Computed values

## Zr$_5$CoSb$_3$ (P6$_3$/mcm)
PBEsol+DMFT results
largest lasting moment of a d shell in the paramagnet: 0.298 μB
largest instantaneous moment of a d shell: 1.483 μB

## Pd5Al6 (C2/m)
PET-MAD-S 1.6 (machine-learned potential) results
bulk modulus: 137 GPa

## RhNi4 (I4/mmm), (110) surface, 3.6 Å film
HSE06 results
remark: doubtful: the run may have ended in a false, metastable or unconverged electronic or spin state
work function: 4.70 eV

## SrGaSiH (P3m1), (11-20)-oriented surface, 4.2 Å thick film
HSE12 results
electron affinity: 2.87 eV

## Rb2CaBr4 (C2/m)
HSE06 results
calculated widest gap near the Fermi level: 5.323 eV
calculated gap between filled and empty levels: 5.323 eV

## Ca$_2$Pd$_9$Sb$_4$ (P-3m1), V$_{Pd}$ (q = 0) center (next to 3 Ca, 5 Pd and 3 Sb), 45-atom simulation cell, with respect to the elemental phases
MACE-MPA-0 (machine-learned potential) results
defect formation energy: 0.18 eV

## Zr$_2$O (P-31m), O$_{i}$ (q = 0) center, Zr-rich environment, 27 atoms per supercell
r²SCAN results
defect formation energy: 1.08 eV

## B$_5$As$_3$Sb$_2$ (C2), (100)-oriented surface, 3.9 Å thick film
LDA results
remark: doubtful
work function: 4.84 eV

## SrCaNi$_4$Sn$_2$ (P-6m2), V$_{Sr}$ (q = 0) center, 32-site supercell
r²SCAN results
largest shift of a host atom: 0.146 Å

## RbMgCrF$_6$ (P312), (11-20)-oriented surface, 7.8 Å thick film
SevenNet-0 (machine-learned potential) results
surface energy: 0.58 J/m2

## Co$_2$Ni$_3$As$_2$, (010) surface slab, thickness ≈ 11 Å, indices referred to the ordered cell, Mn substituted for the outermost Co
PBEsol results
work function: 3.96 eV

## CdSiSb2 (I-42d), Ga substituting for Si, 1 in 8
r²SCAN results
lattice constant a: 6.374 Å
lattice constant c: 12.00 Å
mean distance from the doped site to its 4 nearest neighbours: 2.643 Å
change in volume per atom: 0.342 %

## Co2Pt (I4/mmm), (110) surface, 7.4 Å film
BEEF-vdW results
net moment: 1.33 μB/atom

## YMn₂B₂ (No. 139), neutral Va_Mn, 25 atoms per supercell, pure elements as reference
MACE-MPA-0 (machine-learned potential) results
defect formation energy: 2.42 eV

## HP-clinoenstatite MgSiO$_3$, Fe$_{Si}$ center, 12.5% Fe substitution
HSE06 results
calculated widest gap near the Fermi level: 2.338 eV
calculated gap between filled and empty levels: 2.338 eV
net spin moment of the cell: 4 μB
largest spin moment on one atom: 3.207 μB
measured: undoped MgSiO3 (enstatite, Pbca): band gap = 8.8 eV (300 K, normal-incidence specular reflectance)

## D019 WCo3 (P63/mmc), Na substituting for W, 1 in 6
PBEsol results
density of states within about 0.4 eV of the Fermi level: 1.117 states/eV per atom
net spin moment of the cell: 0.000 μB
largest spin moment on one atom: 0.000 μB

## TiAl$_3$ (C2/m), Zr$_{Ti}$ center, substituted fraction x = 1/9
r²SCAN results
density of states within about 0.4 eV of the Fermi level: 0.499 states/eV per atom

## Cu2InAlS4 (I-42m), Zn substituting for Cu, 1 in 8
vdW-DF2 results
substitution energy: -0.13 eV

## Fe2TlSe2 (I4/mmm), (100) surface, 3.6 Å film
TM results
net moment: 1.12 μB/atom

## RbH$_3$O$_2$ (Cmc2$_1$), Cs$_{Rb}$ center, substituted fraction x = 1/6
GW (G0W0 from HSE06) results
calculated widest gap near the Fermi level: 7.377 eV
calculated gap between filled and empty levels: 7.377 eV

## Cs$_2$HOCl (P2$_1$/m)
MACE-MPA-0 (machine-learned potential) results
remark: without LO-TO splitting
top optical phonon: 3669 cm-1

## Ga$_4$NAs$_3$ (Amm2), Zn$_{Ga}$ center (next to 2 N), substituted fraction x = 1/16
PBEsol results
density of states within about 0.4 eV of the Fermi level: 0.178 states/eV per atom

## Y$_3$Pt$_{12}$Ga (P4/mmm)
PBEsol results
density of states within about 0.4 eV of the Fermi level: 0.613 states/eV per atom

## In$_3$Ga$_5$Se$_6$S$_2$ (Pm), Zn$_{Ga}$ center (site 4 of 5), substituted fraction x = 1/10
LDA results
remark: doubtful: it includes the strain energy of another functional's geometry
substitution energy: 0.54 eV

## CeCoGeH, (100) surface slab, approximately 10 Å thick, with La on the outermost Ce sites
PBEsol results
work function: 3.16 eV

## TiTa$_6$W$_5$ (Immm), (001)-oriented surface, 6.8 Å thick film
PBEsol results
density of states within about 0.2 eV of the Fermi level: 1.048 states/eV per atom

## Ti3TaNb (C2/m), (110) surface, 12.8 Å film
r²SCAN+D3(BJ)-ATM results
remark: doubtful: it includes the strain energy of another functional's geometry
surface energy: 2.46 J/m2

## Sc$_3$IrRh$_2$Sn$_3$ (P-62m), (10-10)-oriented surface, 6.4 Å thick film
r²SCAN results
calculated band gap: 0.00 eV

## BaGaAl (P4/nmm)
MACE-MPA-0 (machine-learned potential) results
volume: 28.6 Å³/atom

## Sc$_5$ZrRh$_4$ (P4/mmm), (110)-oriented surface, 9.0 Å thick film
v2-sregTM results
work function: 3.95 eV

## Ti4NbGa3 (I4/mmm)
PET-OMAD-S (machine-learned potential) results
remark: without LO-TO splitting
top optical phonon: 270 cm-1

## low-cristobalite AlPO$_4$ (C222$_1$), Pb$_{Al}$ center, substituted fraction x = 1/4
LDA results
calculated widest gap near the Fermi level: 4.294 eV
calculated gap between filled and empty levels: 0.223 eV
measured: undoped AlPO4 (phase not stated): optical gap = 8.1 eV